Computed values

Q: What does PET-OMAD-S (machine-learned potential) give for tetragonal ordered Hg0.5Zn0.5Se in I-42d (remark: without LO-TO splitting)?
A: The ω_max(Γ) is 218 cm-1.